Crystal	Symmetry	System	Functional	Remark	Effective activation energy for diffusion via Ir vacancies along the b axis at 300 °C (formation + migration) [eV]	Total effective activation energy Qb for diffusion parallel to the b axis by the Si antisite/vacancy defect pair at 300 °C, sum of formation and migration terms [eV]	Effective diffusion activation energy parallel to b at 300 °C, divacancy mechanism, including formation and migration terms [eV]
IrSi	Pnma, no. 62	Ir-rich by 0.2 at.%	PBEsol + dilute-defect thermodynamics	the same calculation in r2SCAN missed its lab check on diffusion in compounds; the perfect crystal would probably distort at 0 K; a lower path may exist; the crystal distorts easily, so it may depend on the cell; may not be converged with the cell's size	5.77	10.18	4.77